MoB (I4₁/amd), (100) plane strained biaxially by +0.8%; OFR2; density of states within about 0.2 eV of the Fermi level: 0.341 states/eV per atom; energy relative to the unstrained cell: 2.435 meV/atom; mean in-plane stress, positive in tension: 4.924 GPa
AgCa₂Si (Fm3̄m); r2SCAN; density of states within about 0.2 eV of the Fermi level: 0.398 states/eV per atom; mean Fermi velocity: 5.475 10⁵ m/s; shear modulus (Hill average): 23.41 GPa; Young's modulus (Hill average): 60.59 GPa; elastic constant C11: 63.80 GPa; elastic constant C12: 41.60 GPa
HfCuIn (P63mc); HSE06; density of states within about 0.2 eV of the Fermi level: 0.182 states/eV per atom
Ge₃P₄ (P4̄3m), in the Si₃P₄ lattice; PBEsol; density of states within about 0.2 eV of the Fermi level: 0.131 states/eV per atom
MoHf₂VC₄ (Pmmm); mBEEF; density of states within about 0.2 eV of the Fermi level: 0.423 states/eV per atom
GaPtSrBa (R3m); WC; density of states within about 0.2 eV of the Fermi level: 0.963 states/eV per atom; mean Fermi velocity: 2.998 10⁵ m/s
BiAuAs (P3m1); PBEsol; density of states within about 0.2 eV of the Fermi level: 0.488 states/eV per atom; mean Fermi velocity: 8.648 10⁵ m/s
PdAl2 (Fm-3m), +1.2% biaxial strain in the (001) plane; PBEsol; density of states within about 0.2 eV of the Fermi level: 0.387 states/eV per atom; mean Fermi velocity: 10.51 10⁵ m/s; energy relative to the unstrained cell: 2.266 meV/atom; mean in-plane stress, positive in tension: 1.759 GPa
WMo₅ (P4/mmm); r²SCAN+SOC (remark: doubtful); density of states within about 0.2 eV of the Fermi level: 0.486 states/eV per atom
Co₃Fe₂Mn (P4/mmm); HSE06; density of states within about 0.2 eV of the Fermi level: 0.223 states/eV per atom; spin polarisation near the Fermi level: -11.43 %; shear modulus (Hill average): 115.8 GPa; Young's modulus (Hill average): 272.8 GPa; elastic constant C11: 255.5 GPa; elastic constant C12: 85.61 GPa
ZrTaSe2Te2 (P3m1), on the lattice of ZrPtSe2Te2; SCAN+rVV10; density of states within about 0.2 eV of the Fermi level: 0.534 states/eV per atom
NbHf₂TiC₄ (Pmm2), in the TiTa₂NbC₄ lattice; optPBE-vdW; density of states within about 0.2 eV of the Fermi level: 0.233 states/eV per atom
Al₂In₃Hf₃ (P6̄2m); vdW-DF3-opt2; density of states within about 0.2 eV of the Fermi level: 0.551 states/eV per atom
Zr2O (P-3m1); N12; density of states within about 0.2 eV of the Fermi level: 0.336 states/eV per atom; mean Fermi velocity: 4.790 10⁵ m/s
Pd₃Ru (Pm3̄m); PBEsol+SOC; density of states within about 0.2 eV of the Fermi level: 1.543 states/eV per atom; mean Fermi velocity: 3.130 10⁵ m/s
NbGe₂ (I4/mmm); BEEF-vdW; density of states within about 0.2 eV of the Fermi level: 0.324 states/eV per atom; mean Fermi velocity: 6.710 10⁵ m/s
AuSnSb (P3m1); HSE12s; density of states within about 0.2 eV of the Fermi level: 0.386 states/eV per atom; mean Fermi velocity: 12.50 10⁵ m/s
Pd₃ScAl₂ (P4/mmm); r²SCAN+SOC; density of states within about 0.2 eV of the Fermi level: 0.419 states/eV per atom
rock-salt ZrN (Fm-3m), +4.5% shear strain between [001] and [110]; WC; density of states within about 0.2 eV of the Fermi level: 0.328 states/eV per atom; mean Fermi velocity: 9.984 10⁵ m/s
PdPtGeSi (Pmc21); PBEsol; density of states within about 0.2 eV of the Fermi level: 0.243 states/eV per atom; shear modulus (Hill average): 66.20 GPa; Young's modulus (Hill average): 175.3 GPa; Poisson's ratio (Hill average): 0.324; longitudinal speed of sound in a polycrystal: 4.845 km/s; transverse speed of sound in a polycrystal: 2.470 km/s
PtCoB₂ (Amm2); PBEsol; density of states within about 0.2 eV of the Fermi level: 0.427 states/eV per atom; mean Fermi velocity: 3.984 10⁵ m/s; shear modulus (Hill average): 84.34 GPa; Young's modulus (Hill average): 231.7 GPa; Poisson's ratio (Hill average): 0.373; longitudinal speed of sound in a polycrystal: 5.767 km/s
TiGeSi (P4/mmm); LDA; density of states within about 0.2 eV of the Fermi level: 0.839 states/eV per atom
Ag₂RuSc₃ (P4/mmm), -1% uniaxial strain parallel to [001]; HSEsol; density of states within about 0.2 eV of the Fermi level: 0.494 states/eV per atom; energy relative to the unstrained cell: 0.991 meV/atom; uniaxial stress, positive in tension: -0.962 GPa
CoPtSi2 (Pmc21); vdW-DF-cx; density of states within about 0.2 eV of the Fermi level: 0.245 states/eV per atom